Computed values

1. Ni₅O₈ in C2/m, neutral missing O atom (site 1 of 3), 26-atom cell: GGA-PBEsol (remark: not the ground state; doubtful: the moment doesn't fit the electron count, so bands are partly filled on this k-mesh) density of states within about 0.4 eV of the Fermi level 0.563 states/eV per atom, spin polarisation near the Fermi level -2.34 %, net spin moment of the cell 3.829 μB, largest spin moment on one atom 1.204 μB
2. ordered Sn₀.₃₇₅Si₀.₆₂₅ in P3m1, neutral missing Sn atom (next to 1 Si and 3 Sn), 32-atom cell, Sn-rich: GGA-PBEsol defect formation energy 0.0 eV